We ran r²SCAN+U on monoclinic K2InPuBr6 (P2_1/c, monoclinic) and found that its calculated electronic band gap is 1.53 eV. We ran HSE on orthorhombic Ca2RhO4 (Pbam, orthorhombic) and found that its calculated electronic band gap is 1.55 eV. We ran HSE on triclinic C12H16MoO7P (P-1, triclinic) and found that its calculated electronic band gap is 3.18 eV. When orthorhombic ZrCoZn2 (Cmcm, orthorhombic) is calculated with r²SCAN, the calculated electronic band gap is 0.00 eV. We ran r²SCAN on Hf3TiPt4 (Pm) and found that its calculated electronic band gap is 0.00 eV. When orthorhombic Y6Au5Zn (Cmmm, orthorhombic) is calculated with r²SCAN, the calculated electronic band gap is 0.00 eV. We ran HSE on orthorhombic Cu3MgO4 (Pmm2, orthorhombic) and found that its calculated electronic band gap is 2.50 eV. We ran HSE on rhombohedral NiAuO2 (R-3m, rhombohedral) and found that its calculated electronic band gap is 0.00 eV. When trigonal Nd2TeS2 (P-3m1, trigonal) is calculated with GW (G0W0 from r²SCAN) (remark: 4f levels left out), the calculated electronic band gap is 2.91 eV. We ran r²SCAN on triclinic Au8InSb4 (P-1, triclinic) and found that its calculated electronic band gap is 0.00 eV. When triclinic RbLi2RuCl8 (P-1, triclinic) is calculated with HSE, the calculated electronic band gap is 0.89 eV. When orthorhombic La3Zn2Ga (Cmmm, orthorhombic) is calculated with r²SCAN, the calculated electronic band gap is 0.00 eV. When rhombohedral Ba3PbUS6 (R-3c, rhombohedral) is calculated with HSE, the calculated electronic band gap is 2.53 eV. When Li3V2O4F2 (P21/m) is calculated with HSE, the calculated electronic band gap is 1.82 eV. When Na2YHgF8 (P-1) is calculated with r²SCAN, the calculated electronic band gap is 0.89 eV. When triclinic C6H3CsN2O6 (P-1, triclinic) is calculated with r²SCAN+rVV10, the calculated electronic band gap is 1.62 eV. When CrCoP2 (Pmc21) is calculated with HSE, the calculated electronic band gap is 0.00 eV. We ran r²SCAN+rVV10 on orthorhombic AgInHfTe3 (Cmcm, orthorhombic) and found that its calculated electronic band gap is 0.16 eV. When tetragonal Cs2CeBr2Cl4 (I4/mmm, tetragonal) is calculated with HSE, the calculated electronic band gap is 2.88 eV. When monoclinic CsRbVSe3 (C2/m, monoclinic) is calculated with r²SCAN+rVV10, the calculated electronic band gap is 0.84 eV. When monoclinic FePd4Au5 (C2/m, monoclinic) is calculated with r²SCAN, the calculated electronic band gap is 0.00 eV. When trigonal SrPbTeO6 (P-31c, trigonal) is calculated with r²SCAN, the calculated electronic band gap is 2.31 eV. We ran r²SCAN+rVV10 on Y2CuTe (Cmcm) and found that its calculated electronic band gap is 0.00 eV. When monoclinic Na3MnBr6 (C2/c, monoclinic) is calculated with HSE, the calculated electronic band gap is 0.83 eV.